Calculated properties

We ran SCAN+rVV10 on Pt2Sn3 (P63/mmc) and found that its density of states within about 0.4 eV of the Fermi energy is 0.304 states/eV per atom.

When ordered Hf1.5Ti0.5NiSi2 (#38) is calculated with HISS, the calculated bandgap energy is 0.00 eV.

We ran HSE06 on a neutral In-on-Sc antisite in Sc2Ru3In (Cmmm) (24-atom cell) and found that its density of states within about 0.4 eV of the Fermi energy is 0.610 states/eV per atom.

When a neutral nitrogen-on-carbon antisite (N_C) (site 1 of 2) in ordered Hf0.5Ti3.5CN (#25) (periodic cell with 36 atoms) is calculated with HSE06, the density of states within about 0.4 eV of the Fermi energy is 0.392 states/eV per atom.

When K substituting for Ti in L10 TiAl (1 in 16) is calculated with r2SCAN, the a-axis lattice constant is 2.850 Å, the lattice parameter c is 4.075 Å, the ⟨d⟩ from the doped site to its 12 NNs is 2.970 Å and the change in average atomic volume is 3.131 %.

We ran PBEsol on mixed-valence perovskite CsAuBr3(100) surface (11.5 Å slab) and found that its VBM depth below vacuum is 6.15 eV.

When Cu substituting for Mn in MnFe4 (R-3m) (1 in 7) is calculated with r2SCAN (remark: doubtful: the cell isn't fully relaxed), the substitution energy E_sub is -0.45 eV.

When Mg3Ir2RhGa3 (#189) is calculated with PBEsol (remark: doubtful), the density of states within about 0.2 eV of the Fermi energy is 0.375 states/eV per atom.

When a substitutional ruthenium impurity at the cobalt site (Ru_Co) in V2CoGa (#123) (site fraction 1/8) is calculated with r2SCAN, the substitution energy E_sub is -1.98 eV.

We ran PBEsol on a substitutional antimony impurity at the silicon site (Sb_Si) in Gd2Si2O7 (gadolinium disilicate) (#12) (site fraction 1/6) and found that its a-axis lattice constant is 6.991 Å, its unit cell dimension b is 9.192 Å, its lattice parameter c is 4.811 Å, its ⟨d⟩ from the doped site to its 4 NNs is 1.959 Å and its change in average atomic volume is 2.526 %.

When a neutral carbon interstitial defect (C_i) in Zr4FeGa (#124) (24-atom simulation cell, with respect to the elemental phases) is calculated with r2SCAN, the formation energy E_f is -0.28 eV.

When the (100) surface of In2GaAs3 (Cmc21) (4.1 Å film) is calculated with rMS-RPBEl, the VBM depth below vacuum is 5.27 eV.

When a substitutional zinc impurity at the aluminum site (Zn_Al) in HfAlC2 (#123) (site fraction 1/8) is calculated with r2SCAN, the a-axis lattice constant is 3.211 Å, the lattice parameter c is 4.454 Å, the ⟨d⟩ from the doped site to its 6 NNs is 2.334 Å and the change in average atomic volume is 0.635 %.

When a neutral Hf vacancy in HfZr2V2N5 (R-3m) (40-atom cell) is calculated with r2SCAN (remark: doubtful), the average outward relaxation of the first-neighbor shell around the defect is 0.053 Å and the largest host-atom relaxation distance is 0.231 Å.

Experiment gives Ta2C (hexagonal L'3 type, P63/mmc) a band gap of 0 eV (a metal, no gap). When Ta2C (ditantalum carbide) (#162) is calculated with vdW-DF3-opt1, the calculated bandgap energy is 0.00 eV.

We ran HSE06 on double perovskite Ca2CoTeO6(010) surface (5.6 Å slab) and found that its calculated bandgap energy is 1.32 eV.

When Mn3B4 (#71) is calculated with PBEsol, the net spin moment is 0.65 μB/atom.

We ran r2SCAN on SrIr4Ga2Ge4(001) surface (#121) (8.9 Å slab) and found that its density of states within about 0.2 eV of the Fermi energy is 0.450 states/eV per atom.

When a substitutional lead impurity at the germanium site (Pb_Ge) (site 1 of 3) in ordered Sn0.4Ge0.6S0.4Se0.6 (#8) (site fraction 1/9) is calculated with vdW-DF-C09 (remark: doubtful: it includes the strain energy of another functional's geometry), the substitution energy E_sub is -0.43 eV.

When A15 molybdenum(001) surface (3.1 Å slab) is calculated with MS0, the density of states within about 0.2 eV of the Fermi energy is 0.903 states/eV per atom.

When Y5TeSe5 (#2) is calculated with r2SCAN+SOC, the density of states within about 0.4 eV of the Fermi energy is 0.344 states/eV per atom.

We ran HSE06 on Zn2CuAg (#74) (remark: doubtful: the cell and its end members may not have kept one structure) and found that its mixing enthalpy with respect to Fd-3m ZnAg and Fd-3m ZnCu is 23.62 meV atom⁻¹.

When SrCa2Au(010) surface (#62) (9.9 Å slab) is calculated with PET-MAD-S 1.6 (machine-learned potential), the γ_surf is 0.50 J m⁻².

We ran BEEF-vdW on a neutral molybdenum vacancy (V_Mo) (next to 6 S) in NbMo3S7Se (#8) (24-atom simulation cell, with respect to the elemental phases) (remark: doubtful: it includes the strain energy of another functional's geometry) and found that its formation energy E_f is 4.80 eV.